DFT results

When a Ga atom (bonded to 4 O at 1.83 to 1.93 Å) in reduced-density amorphous InGaZnO4 (ρ = 4.75 g cm⁻³) (defect-free, quenched sample 2) is calculated with r²SCAN (remark: such values missed their lab check; a learned potential made the glass), the NQCC C_Q for Ga-71 is 23.7 MHz and the η (EFG) is 0.50. We ran LAK on r2SCAN geometries on a Ga atom (with a share of the trapped electrons; neighbours O at 1.99, 2.02, 2.13 and 2.26 Å; nearest metal Ga at 2.45 Å; 1.45 Å from the defect) at an O vacancy (charge 0; the missing O was bonded to 3 Ga; nearest metals Ga at 1.4 Å, Ga at 1.5 Å, Ga at 2.3 Å, Ga at 3.2 Å and Ga at 3.6 Å) in amorphous Ga2O3 (remark: such values missed their lab check; a learned potential made the glass) and found that its NQCC C_Q for Ga-71 is -27.4 MHz and its η (EFG) is 0.32.